{"compound": "MgRuNi2C", "space_group": "P4/mmm, tetragonal", "method": "AM05", "average DOS within approximately ±0.2 eV of the Fermi level [states/eV per atom]": 0.323}
{"compound": "PdNiInSn", "space_group": "P4mm, tetragonal", "method": "DFT (LDA)", "average DOS within approximately ±0.2 eV of the Fermi level [states/eV per atom]": 0.381, "⟨vF⟩ [10⁵ m/s]": 6.674}
{"compound": "Ti2WRuN4", "space_group": "P-6m2, hexagonal", "method": "r2SCAN-L", "average DOS within approximately ±0.2 eV of the Fermi level [states/eV per atom]": 0.569}
{"compound": "RbNa2Bi", "space_group": "Cmcm, orthorhombic", "method": "DFT-PBEsol", "average DOS within approximately ±0.2 eV of the Fermi level [states/eV per atom]": 0.140, "VRH shear modulus G [GPa]": 4.49, "isotropic Young's modulus in the Voigt–Reuss–Hill (VRH) scheme [GPa]": 11.47, "E − E(Fm-3m) [meV per atom]": 25.69, "νH": 0.278, "isotropic aggregate VP [km/s]": 2.035}
{"compound": "MnFeS2", "space_group": "P-4m2, tetragonal", "method": "rev-vdW-DF2+SOC", "remark": "doubtful: the run may have ended in a false, metastable or unconverged electronic or spin state", "average DOS within approximately ±0.2 eV of the Fermi level [states/eV per atom]": 1.200, "largest atomic spin magnetic moment [Bohr magnetons]": 0.956, "largest absolute orbital contribution to an atom's magnetic moment [Bohr magnetons]": 0.020}
{"compound": "KU2Te6", "space_group": "Immm", "method": "DFT-PBEsol", "average DOS within approximately ±0.2 eV of the Fermi level [states/eV per atom]": 1.679, "spin polarization around the Fermi energy [%]": 92.34, "largest atomic spin magnetic moment [Bohr magnetons]": 1.916}
{"compound": "TiCoAl", "space_group": "P-62m", "method": "rMS-RPBEl", "average DOS within approximately ±0.2 eV of the Fermi level [states/eV per atom]": 0.465, "spin polarization around the Fermi energy [%]": 16.57, "largest atomic spin magnetic moment [Bohr magnetons]": 0.435}
{"compound": "Y2Rh5P2", "space_group": "P4/mmm, tetragonal", "method": "TM", "remark": "doubtful", "average DOS within approximately ±0.2 eV of the Fermi level [states/eV per atom]": 0.479}
{"compound": "TaFeB", "space_group": "Cmcm", "system": "at 8 GPa", "method": "DFT-PBEsol", "average DOS within approximately ±0.2 eV of the Fermi level [states/eV per atom]": 0.368, "spin polarization around the Fermi energy [%]": -4.23, "largest atomic spin magnetic moment [Bohr magnetons]": 2.001}
{"compound": "Ru8Ge", "space_group": "I4/mmm, tetragonal", "method": "r2SCAN+rVV10", "average DOS within approximately ±0.2 eV of the Fermi level [states/eV per atom]": 0.835}
{"compound": "CaNiSn", "space_group": "P4/nmm, tetragonal", "system": "under uniaxial strain of -2% in the [001] direction", "method": "HLE17", "average DOS within approximately ±0.2 eV of the Fermi level [states/eV per atom]": 0.736}
{"compound": "bcc niobium metal", "method": "r2SCAN+rVV10", "average DOS within approximately ±0.2 eV of the Fermi level [states/eV per atom]": 1.462, "⟨vF⟩ [10⁵ m/s]": 5.833}
{"compound": "Sc5Bi4Se", "space_group": "I4/m, tetragonal", "method": "SOGGA", "average DOS within approximately ±0.2 eV of the Fermi level [states/eV per atom]": 0.334}
{"compound": "VPb2", "space_group": "P6222", "method": "HSE12", "remark": "not the ground state", "average DOS within approximately ±0.2 eV of the Fermi level [states/eV per atom]": 0.441, "spin polarization around the Fermi energy [%]": 23.61, "largest atomic spin magnetic moment [Bohr magnetons]": 3.339}
{"compound": "MnFe3Co3Pt", "space_group": "P4mm, tetragonal", "method": "TM", "remark": "not the ground state", "average DOS within approximately ±0.2 eV of the Fermi level [states/eV per atom]": 0.865, "spin polarization around the Fermi energy [%]": -40.18, "largest atomic spin magnetic moment [Bohr magnetons]": 3.125}
{"compound": "Cu3Au-type Pt3Sn", "system": "under uniaxial strain of +1% in the [111] direction", "method": "AM05", "average DOS within approximately ±0.2 eV of the Fermi level [states/eV per atom]": 0.306, "⟨vF⟩ [10⁵ m/s]": 3.076, "strain energy [meV per atom]": 0.997, "axial stress under uniaxial loading (tensile positive) [GPa]": 2.121}
{"compound": "Sr2RuCuZn6", "space_group": "C2/m, monoclinic", "method": "DFT-HSE06", "average DOS within approximately ±0.2 eV of the Fermi level [states/eV per atom]": 0.317}
{"compound": "Ba2CuPd3Zn4", "space_group": "C222, orthorhombic", "method": "r2SCAN+SOC", "average DOS within approximately ±0.2 eV of the Fermi level [states/eV per atom]": 0.443}
{"compound": "Ca2LaPt2PdGa3", "space_group": "Amm2, orthorhombic", "method": "DFT-r2SCAN", "average DOS within approximately ±0.2 eV of the Fermi level [states/eV per atom]": 0.516}
{"compound": "Rh5Ge", "space_group": "C2/m, monoclinic", "system": "at 9 GPa", "method": "rSCAN", "average DOS within approximately ±0.2 eV of the Fermi level [states/eV per atom]": 1.069}
{"compound": "Nb3Co2NiSi3", "space_group": "P3m1, trigonal", "system": "under uniaxial strain of +1% in the [0001] direction", "method": "DFT (LDA)", "average DOS within approximately ±0.2 eV of the Fermi level [states/eV per atom]": 0.423}
{"compound": "YIrGe2", "space_group": "Cmcm", "system": "at 9 GPa", "method": "DFT-PBEsol", "average DOS within approximately ±0.2 eV of the Fermi level [states/eV per atom]": 0.389}
{"compound": "A15 Cr3Ge", "system": "+1% [111] uniaxial strain, lateral dimensions fixed", "method": "DFT-PBEsol", "average DOS within approximately ±0.2 eV of the Fermi level [states/eV per atom]": 0.761, "strain energy [meV per atom]": 1.182, "axial stress under uniaxial loading (tensile positive) [GPa]": 4.167}
{"compound": "P2Te3", "space_group": "C2/m, monoclinic", "method": "PBEsol+D3(BJ)", "average DOS within approximately ±0.2 eV of the Fermi level [states/eV per atom]": 0.237}